Simulation summary

Within MACE-MPA-0 (machine-learned potential), monoclinic ordered Zr<sub>0.25</sub>Hf<sub>0.75</sub>Si [No. 6] is found to have an energy measured from that of the Cmc21 ordering with an unlike-pair fraction of 40% of -0.791 meV atom⁻¹.